When monoclinic HgMg2Se5Zn2 [C2] (window: 50 100) is calculated with HSE06 hybrid DFT, the strongest infrared line between 50 and 100 cm⁻¹ in HSE06 is 53 cm⁻¹, the strength of the strongest infrared line between 50 and 100 cm⁻¹ in HSE06 is 15 km/mol per formula unit, the strength per volume of all the infrared lines between 50 and 100 cm⁻¹ in HSE06 is 0.14 km/mol per Å³, the share of the strongest infrared line between 50 and 100 cm⁻¹ in the strength of all, in HSE06 is 1 % and the highest vibration at Γ, without the longitudinal shift, in HSE06 is 287 cm⁻¹.